Within PBE+D3(BJ), a sheet of Ce2TeI2 is found to have a workfunction of 3.79 eV.
Within PBE, Ru2IrNi intermetallic (I4/mmm, no. 139) is found to have an electronic DOS in a window of about ±0.4 eV centered on the Fermi energy of 1.360 states/eV per atom.
the lanthanum scandium lutetium oxide LaScLu2O6 (P3m1, no. 156) ((1,1) superlattice) was studied in WC (remark: doubtful: it includes the strain energy of another functional's geometry), where its E_form equals -3.52 eV atom⁻¹.
the cadmium magnesium oxide CdMgO2 (P-4m2, no. 115) was studied in PBEsol, where its B_0 equals 112 GPa.
ZrNbCN (P4/mmm, no. 123) ((3,3) superlattice) was studied in PBE, where its volumetric mass density equals 7.396 g/cm³, its average nearest-neighbour interatomic distance equals 2.248 angstrom, its a equals 3.224 angstrom, its c lattice constant equals 13.62 angstrom, its mean N–neighbor distance (6 nearest neighbors) equals 2.279 angstrom and its mean C–neighbor distance (6 nearest neighbors) equals 2.274 angstrom.
HfTiSiGe (Pm, no. 6) was studied in LDA, where its E_form equals -0.79 eV atom⁻¹.
Cd4Zn2Se3S3 (Pm, no. 6) ((1,1) superlattice) was studied in PET-OMAD-S (machine-learned potential), where its E_form equals -0.62 eV atom⁻¹.
Within PBEsol, MnCoPtNi (P4mm) is found to have a mean atomic volume of 12.3 Å^3/atom.
MnP-type palladium monosilicide (Pnma, no. 62) was studied in PBEsol, where its electronic DOS in a window of about ±0.4 eV centered on the Fermi energy equals 0.261 states/eV per atom.
A 2D form of indium gallium sulfide InGaS2 was studied in SCAN (remark: doubtful), where its valence band maximum below the vacuum level equals 6.46 eV.
HfGeSi2O8 (Pmm2, no. 25) ((2,2) superlattice) was studied in PBEsol, where its mean Hf–neighbor distance (6 nearest neighbors) equals 2.016 angstrom.
Within AM05, La3Pb intermetallic (Pm-3m, no. 221) is found to have an electronic DOS in a window of about ±0.4 eV centered on the Fermi energy of 1.203 states/eV per atom.
Within LDA, a 2D form of molybdenum disulfide (MoS2) (bilayer, 180° twist, S on top of S) is found to have an E_vac − E_CBM of 4.19 eV.
the tantalum vanadium nitride Ta2VN3 (P-6, no. 174) was studied in PBEsol, where its volumetric mass density equals 12.02 g/cm³, its average nearest-neighbour interatomic distance equals 2.042 angstrom, its a equals 5.075 angstrom, its c lattice constant equals 2.817 angstrom and its mean V–neighbor distance (6 nearest neighbors) equals 2.074 angstrom.
the lanthanum scandium silver oxide LaScAg2O4 (P2/c, no. 13) ((2,2) superlattice) was studied in PBEsol, where its electron band mass equals 0.67 m₀.
A sheet of In2S3 (two layers, parallel, S over S) was studied in PBE+D3(BJ), where its a equals 3.801 angstrom, its average nearest-neighbour interatomic distance equals 2.583 angstrom, its height difference Δz between the highest and lowest atoms equals 15.68 angstrom and its center-to-center interlayer distance equals 9.627 angstrom.
AlBNP (P-6m2, no. 187) was studied in r2SCANh, where its theoretical energy gap equals 0.64 eV.
Within HSEsol, a 2D form of cadmium bromide (CdBr2) is found to have a theoretical energy gap of 4.47 eV.
the gallium aluminum indium phosphide Ga2AlInP4 (P222, no. 16) ((3,3) superlattice) was studied in PBE, where its mean In–neighbor distance (4 nearest neighbors) equals 2.539 angstrom.
MnNi3Al2Zn2 (P4/mmm) (4 + 4 superlattice) was studied in WC, where its electronic DOS in a window of about ±0.4 eV centered on the Fermi energy equals 0.510 states/eV per atom, its electron spin polarization in an energy window around E_F equals -15.79 % and its largest atomic spin magnetic moment equals 2.809 μ_B.
HgMgSe2 (P63mc) was studied in MS2, where its hole conductivity effective mass (directional harmonic mean) equals 0.171 m₀.
A 2D form of niobium disulfide (NbS2) (bilayer, parallel stacking, S over S) was studied in PBE+D3(BJ), where its electronic DOS in a window of about ±0.2 eV centered on the Fermi energy equals 0.837 states/eV per atom and its bilayer E_bind per unit area equals 0.384 J m⁻².
A 2D form of gallium telluride (GaTe) (180°-twisted bilayer, Te-on-Ga stacking) was studied in PBE+D3(BJ), where its a equals 4.076 angstrom, its average nearest-neighbour interatomic distance equals 2.562 angstrom, its height difference Δz between the highest and lowest atoms equals 13.38 angstrom and its center-to-center interlayer distance equals 8.365 angstrom.
the sodium magnesium arsenide NaMgAs (P4/nmm, no. 129) was studied in PBE (remark: doubtful: it includes the strain energy of another functional's geometry), where its E_form equals -0.64 eV atom⁻¹.